Simulation summary

* hcp Ru(0001) / 2 atomic planes of hcp Ti(0001) / hcp Ru(0001) junction, listed from the bottom up, matched at 16:13:16 surface cells, strained by up to 1.5%, each crystal's close-packed rows turned from the last one's by 14° then 14°: DFT (r2SCAN) (remark: an idealized interface; a layer is distorted or partly rebuilt) Ru–Ti interlayer distance (Ru underneath) 2.15 Å, shortest Ru–Ti distance across the interface between the lower Ru and the Ti layer 2.31 Å
* hcp-Ru(0001)/CsCl-type-NiAl(110) interface, listed from the bottom up, matched at 11:6 surface cells, strained by up to 1.7%, close-packed rows parallel: DFT (r2SCAN) (remark: an idealized interface) interface plane spacing, Ru (lower) / NiAl (upper) 2.19 Å, nearest-neighbor Ru-Al separation between the lower Ru and the upper NiAl 2.53 Å, nearest-neighbor Ru-Ni separation between the lower Ru and the upper NiAl 2.55 Å
* bcc Mo(110) / 3 atomic planes of Ta-terminated rock-salt TaN(111) / CsCl-type NiAl(110) junction, listed from the bottom up, matched at 6:5:4 surface cells, strained by up to 3.6%, each crystal's close-packed rows turned from the last one's by 19° then 25°: DFT (r2SCAN) (remark: an idealized interface) vertical distance between the facing atomic planes of TaN and the NiAl above it 2.30 Å, shortest N-Al contact at the top NiAl-on-TaN interface 3.53 Å, shortest N-Ni contact at the top NiAl-on-TaN interface 3.46 Å, shortest Ta-Al contact at the top NiAl-on-TaN interface 2.75 Å, shortest Ta-Ni contact at the top NiAl-on-TaN interface 2.47 Å
* the C11b MoSi2(110) / 7 atomic planes of N-terminated rock-salt TiN(111) / C11b MoSi2(110) junction, listed from the bottom up, matched at 3:7:3 surface cells, strained by up to 0.8%, each crystal's close-packed rows turned from the last one's by 19° then 19°: DFT (r2SCAN) (remark: an idealized interface) vertical distance between the facing atomic planes of TiN and the MoSi2 above it 1.66 Å, shortest N-Si contact at the top MoSi2-on-TiN interface 1.82 Å, shortest N-Mo contact at the top MoSi2-on-TiN interface 2.11 Å, shortest Ti-Si contact at the top MoSi2-on-TiN interface 2.97 Å, shortest Ti-Mo contact at the top MoSi2-on-TiN interface 2.80 Å
* (110)/(110) interface of body-centered cubic tungsten and CsCl-type RuAl, listed from the bottom up, matched at 11:6 surface cells, strained by up to 0.9%, each crystal's close-packed rows turned from the last one's by 9°: DFT (r2SCAN) (remark: an idealized interface) interface plane spacing, W (lower) / RuAl (upper) 2.31 Å, nearest-neighbor W-Al separation between the lower W and the upper RuAl 2.64 Å, nearest-neighbor W-Ru separation between the lower W and the upper RuAl 2.46 Å
* 7 atomic planes of hcp Ru(0001) sandwiched between two fcc Cu(111) electrodes, listed from the bottom up, matched at 13:12:13 surface cells, strained by up to 1.8%, each crystal's close-packed rows turned from the last one's by 16° then 16°, the two leads aligned: DFT (r2SCAN) (remark: an idealized interface) Cu–Ru interlayer distance (Cu underneath) 2.29 Å, shortest Cu–Ru distance across the interface between the lower Cu and the Ru layer 2.46 Å
* bcc W(110) / 4 atomic planes of W2N (fcc metal with ordered N in half of its octahedral holes)(001) / bcc W(110) junction, listed from the bottom up, matched at 8:3:8 surface cells, strained by up to 3%, each crystal's close-packed rows turned from the last one's by 8° then 8°: DFT (r2SCAN) (remark: an idealized interface; a layer is distorted or partly rebuilt; a lower structure may exist) d between W2N and overlying tungsten 2.27 Å, shortest N–W interatomic distance at the upper W/W2N interface 2.12 Å, shortest W-W distance (between the W2N and the upper W) 2.52 Å
* bcc Mo(110) / 1 atomic plane of hcp Ru(0001) / bcc Mo(110) junction, listed from the bottom up, matched at 14:15:14 surface cells, strained by up to 1.8%, each crystal's close-packed rows turned from the last one's by 11° then 11°: DFT (r2SCAN) (remark: an idealized interface; a layer is distorted or partly rebuilt) Mo–Ru interlayer distance (Mo underneath) 2.19 Å, shortest Mo–Ru distance across the interface between the lower Mo and the Ru layer 2.47 Å